First-principles data

Task: estimate the r2SCAN result for AuEu in Pnma, no. 62.
Answer: Drude plasma energy ħΩ_p 3.20 eV, RMS Fermi velocity 3.91 ×10⁵ m/s, figure of merit ρ0λ 20.8 ×10⁻¹⁶ Ω m², minimum plasma frequency 2.97 eV, maximum plasma frequency 3.37 eV and ρ0λ along the best axis 19.0 ×10⁻¹⁶ Ω m²

Task: estimate the r2SCAN result for Ba2Ga3GeIn4 in P-4m2, no. 115.
Answer: Drude plasma energy ħΩ_p 4.27 eV, RMS Fermi velocity 8.63 ×10⁵ m/s, figure of merit ρ0λ 25.1 ×10⁻¹⁶ Ω m², minimum plasma frequency 2.04 eV, maximum plasma frequency 5.02 eV and ρ0λ along the best axis 18.6 ×10⁻¹⁶ Ω m²

Task: estimate the r2SCAN result for Fe4V3WZr4 in Amm2, no. 38.
Answer: Drude plasma energy ħΩ_p 1.92 eV, RMS Fermi velocity 1.79 ×10⁵ m/s, figure of merit ρ0λ 25.9 ×10⁻¹⁶ Ω m², minimum plasma frequency 0.83 eV, maximum plasma frequency 2.57 eV and ρ0λ along the best axis 16.1 ×10⁻¹⁶ Ω m²

Q: What does r2SCAN give for BCuMgRh2 in P4/mmm, no. 123?
A: The Drude plasma energy ħΩ_p is 2.29 eV, the RMS Fermi velocity is 5.55 ×10⁵ m/s, the figure of merit ρ0λ is 55.1 ×10⁻¹⁶ Ω m², the minimum plasma frequency is 2.17 eV, the maximum plasma frequency is 2.35 eV and the ρ0λ along the best axis is 55.0 ×10⁻¹⁶ Ω m².

Q: What does r2SCAN give for Au3Ga2Rb in Pnma, no. 62?
A: The Drude plasma energy ħΩ_p is 2.94 eV, the RMS Fermi velocity is 5.18 ×10⁵ m/s, the figure of merit ρ0λ is 31.6 ×10⁻¹⁶ Ω m², the minimum plasma frequency is 2.00 eV, the maximum plasma frequency is 3.78 eV and the ρ0λ along the best axis is 20.1 ×10⁻¹⁶ Ω m².

Task: estimate the r2SCAN result for As2Mn2Yb in P-3m1, no. 164.
Answer: Drude plasma energy ħΩ_p 0.57 eV, RMS Fermi velocity 1.43 ×10⁵ m/s, figure of merit ρ0λ 228 ×10⁻¹⁶ Ω m², minimum plasma frequency 0.48 eV, maximum plasma frequency 0.61 eV and ρ0λ along the best axis 207 ×10⁻¹⁶ Ω m²

Q: What does r2SCAN give for IrNbTa2 in P4_2/mmc, no. 131?
A: The Drude plasma energy ħΩ_p is 3.94 eV, the RMS Fermi velocity is 5.23 ×10⁵ m/s, the figure of merit ρ0λ is 17.2 ×10⁻¹⁶ Ω m², the minimum plasma frequency is 3.94 eV, the maximum plasma frequency is 3.95 eV and the ρ0λ along the best axis is 17.1 ×10⁻¹⁶ Ω m².

Q: What does r2SCAN give for Cu4ZnZr5 in P4/mmm, no. 123?
A: The Drude plasma energy ħΩ_p is 3.37 eV, the RMS Fermi velocity is 3.58 ×10⁵ m/s, the figure of merit ρ0λ is 16.9 ×10⁻¹⁶ Ω m², the minimum plasma frequency is 2.71 eV, the maximum plasma frequency is 3.65 eV and the ρ0λ along the best axis is 14.2 ×10⁻¹⁶ Ω m².

Task: estimate the r2SCAN result for MoRu2V3 in Cmmm, no. 65.
Answer: Drude plasma energy ħΩ_p 3.77 eV, RMS Fermi velocity 3.03 ×10⁵ m/s, figure of merit ρ0λ 11.9 ×10⁻¹⁶ Ω m², minimum plasma frequency 3.64 eV, maximum plasma frequency 3.89 eV and ρ0λ along the best axis 11.4 ×10⁻¹⁶ Ω m²

Task: estimate the r2SCAN result for GaRh5Ti2 in Pbam, no. 55.
Answer: Drude plasma energy ħΩ_p 2.88 eV, RMS Fermi velocity 2.76 ×10⁵ m/s, figure of merit ρ0λ 18.0 ×10⁻¹⁶ Ω m², minimum plasma frequency 2.33 eV, maximum plasma frequency 3.26 eV and ρ0λ along the best axis 14.4 ×10⁻¹⁶ Ω m²

Task: estimate the r2SCAN result for YWN2 in Pnma.
Answer: Drude plasma energy ħΩ_p 1.82 eV, RMS Fermi velocity 5.22 ×10⁵ m/s, figure of merit ρ0λ 79.3 ×10⁻¹⁶ Ω m², minimum plasma frequency 1.47 eV, maximum plasma frequency 2.20 eV and ρ0λ along the best axis 56.7 ×10⁻¹⁶ Ω m²

Task: estimate the r2SCAN+rVV10 result for La4Ag3Sb8 in I-42m.
Answer: Drude plasma energy ħΩ_p 4.22 eV, RMS Fermi velocity 6.90 ×10⁵ m/s, figure of merit ρ0λ 22.3 ×10⁻¹⁶ Ω m², minimum plasma frequency 2.16 eV, maximum plasma frequency 4.94 eV and ρ0λ along the best axis 17.5 ×10⁻¹⁶ Ω m²

Task: estimate the r2SCAN result for InSr2Zn in P4/mmm, no. 123.
Answer: Drude plasma energy ħΩ_p 3.55 eV, RMS Fermi velocity 6.18 ×10⁵ m/s, figure of merit ρ0λ 26.3 ×10⁻¹⁶ Ω m², minimum plasma frequency 2.76 eV, maximum plasma frequency 4.76 eV and ρ0λ along the best axis 16.0 ×10⁻¹⁶ Ω m²

Task: estimate the r2SCAN result for Ag3InMg5 in P6_3/mcm, no. 193.
Answer: Drude plasma energy ħΩ_p 5.93 eV, RMS Fermi velocity 10.3 ×10⁵ m/s, figure of merit ρ0λ 15.5 ×10⁻¹⁶ Ω m², minimum plasma frequency 5.80 eV, maximum plasma frequency 6.19 eV and ρ0λ along the best axis 13.9 ×10⁻¹⁶ Ω m²

Q: What does r2SCAN give for MgNbO6Te in P-31c, no. 163?
A: The Drude plasma energy ħΩ_p is 0.41 eV, the RMS Fermi velocity is 1.15 ×10⁵ m/s, the figure of merit ρ0λ is 402 ×10⁻¹⁶ Ω m², the minimum plasma frequency is 0.15 eV, the maximum plasma frequency is 0.49 eV and the ρ0λ along the best axis is 284 ×10⁻¹⁶ Ω m².

Q: What does r2SCAN+rVV10 give for Ba2BiGe2 in Cmmm, no. 65?
A: The Drude plasma energy ħΩ_p is 3.12 eV, the RMS Fermi velocity is 5.22 ×10⁵ m/s, the figure of merit ρ0λ is 30.0 ×10⁻¹⁶ Ω m², the minimum plasma frequency is 2.86 eV, the maximum plasma frequency is 3.28 eV and the ρ0λ along the best axis is 23.4 ×10⁻¹⁶ Ω m².

Q: What does r2SCAN give for RuY2Zn16 in R3m, no. 160?
A: The Drude plasma energy ħΩ_p is 3.09 eV, the RMS Fermi velocity is 4.06 ×10⁵ m/s, the figure of merit ρ0λ is 23.2 ×10⁻¹⁶ Ω m², the minimum plasma frequency is 2.89 eV, the maximum plasma frequency is 3.45 eV and the ρ0λ along the best axis is 19.5 ×10⁻¹⁶ Ω m².

Task: estimate the r2SCAN+rVV10 result for AsGe2Te3Y6 in C2/m, no. 12.
Answer: Drude plasma energy ħΩ_p 3.00 eV, RMS Fermi velocity 6.83 ×10⁵ m/s, figure of merit ρ0λ 38.0 ×10⁻¹⁶ Ω m², minimum plasma frequency 2.67 eV, maximum plasma frequency 3.21 eV and ρ0λ along the best axis 33.4 ×10⁻¹⁶ Ω m²

Q: What does r2SCAN give for ScRuPdAl in Pmmm?
A: The Drude plasma energy ħΩ_p is 2.88 eV, the RMS Fermi velocity is 5.10 ×10⁵ m/s, the figure of merit ρ0λ is 32.3 ×10⁻¹⁶ Ω m², the minimum plasma frequency is 2.66 eV, the maximum plasma frequency is 3.11 eV and the ρ0λ along the best axis is 28.5 ×10⁻¹⁶ Ω m².

Task: estimate the r2SCAN result for CrGaRh6 in P4/mmm, no. 123.
Answer: Drude plasma energy ħΩ_p 4.47 eV, RMS Fermi velocity 3.53 ×10⁵ m/s, figure of merit ρ0λ 9.76 ×10⁻¹⁶ Ω m², minimum plasma frequency 3.24 eV, maximum plasma frequency 4.97 eV and ρ0λ along the best axis 7.91 ×10⁻¹⁶ Ω m²

Task: estimate the r2SCAN result for La4O2Se3 in C2/m.
Answer: Drude plasma energy ħΩ_p 2.45 eV, RMS Fermi velocity 3.87 ×10⁵ m/s, figure of merit ρ0λ 34.6 ×10⁻¹⁶ Ω m², minimum plasma frequency 1.03 eV, maximum plasma frequency 3.38 eV and ρ0λ along the best axis 19.9 ×10⁻¹⁶ Ω m²

Task: estimate the r2SCAN result for GaMgRhSc in F-43m, no. 216.
Answer: Drude plasma energy ħΩ_p 6.05 eV, RMS Fermi velocity 7.03 ×10⁵ m/s and figure of merit ρ0λ 9.55 ×10⁻¹⁶ Ω m²

Task: estimate the r2SCAN result for Ga3IrZr3 in Cmcm, no. 63.
Answer: Drude plasma energy ħΩ_p 3.40 eV, RMS Fermi velocity 3.84 ×10⁵ m/s, figure of merit ρ0λ 18.3 ×10⁻¹⁶ Ω m², minimum plasma frequency 2.73 eV, maximum plasma frequency 4.19 eV and ρ0λ along the best axis 12.5 ×10⁻¹⁶ Ω m²

Task: estimate the r2SCAN result for La2In3Si in Pmm2.
Answer: Drude plasma energy ħΩ_p 2.99 eV, RMS Fermi velocity 4.68 ×10⁵ m/s, figure of merit ρ0λ 27.5 ×10⁻¹⁶ Ω m², minimum plasma frequency 2.65 eV, maximum plasma frequency 3.41 eV and ρ0λ along the best axis 21.6 ×10⁻¹⁶ Ω m²

Task: estimate the r2SCAN result for Ba2InRhSr6 in Fm-3m, no. 225.
Answer: Drude plasma energy ħΩ_p 2.11 eV, RMS Fermi velocity 3.35 ×10⁵ m/s, figure of merit ρ0λ 40.3 ×10⁻¹⁶ Ω m² and current spin polarization 37 %

Q: What does r2SCAN give for Ge2Rh2Y in I4/mmm, no. 139?
A: The Drude plasma energy ħΩ_p is 4.02 eV, the RMS Fermi velocity is 4.59 ×10⁵ m/s, the figure of merit ρ0λ is 16.3 ×10⁻¹⁶ Ω m², the minimum plasma frequency is 3.40 eV, the maximum plasma frequency is 5.04 eV and the ρ0λ along the best axis is 11.4 ×10⁻¹⁶ Ω m².

Q: What does r2SCAN+rVV10 give for As2CuLa6 in P-62m, no. 189?
A: The Drude plasma energy ħΩ_p is 2.08 eV, the RMS Fermi velocity is 2.30 ×10⁵ m/s, the figure of merit ρ0λ is 28.4 ×10⁻¹⁶ Ω m², the minimum plasma frequency is 2.03 eV, the maximum plasma frequency is 2.17 eV and the ρ0λ along the best axis is 25.5 ×10⁻¹⁶ Ω m².

Q: What does r2SCAN give for Ag4Ge3MgSr2 in P-4m2, no. 115?
A: The Drude plasma energy ħΩ_p is 4.28 eV, the RMS Fermi velocity is 5.96 ×10⁵ m/s, the figure of merit ρ0λ is 17.4 ×10⁻¹⁶ Ω m², the minimum plasma frequency is 3.79 eV, the maximum plasma frequency is 4.50 eV and the ρ0λ along the best axis is 15.7 ×10⁻¹⁶ Ω m².

Task: estimate the r2SCAN result for Al5NbSc6 in Immm, no. 71.
Answer: Drude plasma energy ħΩ_p 1.78 eV, RMS Fermi velocity 2.11 ×10⁵ m/s, figure of merit ρ0λ 36.3 ×10⁻¹⁶ Ω m², minimum plasma frequency 1.22 eV, maximum plasma frequency 2.19 eV and ρ0λ along the best axis 27.2 ×10⁻¹⁶ Ω m²

Task: estimate the r2SCAN result for Gd2In in P6_3/mmc, no. 194.
Answer: Drude plasma energy ħΩ_p 2.80 eV, RMS Fermi velocity 3.21 ×10⁵ m/s, figure of merit ρ0λ 21.3 ×10⁻¹⁶ Ω m², minimum plasma frequency 2.53 eV, maximum plasma frequency 3.28 eV and ρ0λ along the best axis 16.4 ×10⁻¹⁶ Ω m²

Task: estimate the r2SCAN result for Nb4TiZn in P4/mmm, no. 123.
Answer: Drude plasma energy ħΩ_p 4.89 eV, RMS Fermi velocity 3.47 ×10⁵ m/s, figure of merit ρ0λ 7.80 ×10⁻¹⁶ Ω m², minimum plasma frequency 3.56 eV, maximum plasma frequency 5.43 eV and ρ0λ along the best axis 6.25 ×10⁻¹⁶ Ω m²

Q: What does r2SCAN give for Ni2SiZr in P6_3/mmc, no. 194?
A: The Drude plasma energy ħΩ_p is 3.49 eV, the RMS Fermi velocity is 3.21 ×10⁵ m/s, the figure of merit ρ0λ is 16.0 ×10⁻¹⁶ Ω m², the minimum plasma frequency is 2.06 eV, the maximum plasma frequency is 4.02 eV and the ρ0λ along the best axis is 13.1 ×10⁻¹⁶ Ω m².